With a mean-field microkinetic model on RPBE//rev-vdW-DF2 (worse than guessing on published processes), we obtain for [RhCl(PF₃)₂]2 + O₃ + H₂ thermal ALD of Rh on an Rh(100) substrate, reactants dosed in the order listed (doses: 10 Pa for 2 s then 100 Pa for 10 s then 100 Pa for 10 s, with 5 s purges) (remark: this model missed its lab check; saturation is unsure, as dense layers rebuild the surface; self-limited growth) a net GPC (Rh, 100 °C) of 6.9 atoms/nm², a net GPC (Rh, 200 °C) of 6.9 atoms/nm² and a net GPC (Rh, 300 °C) of 7.0 atoms/nm².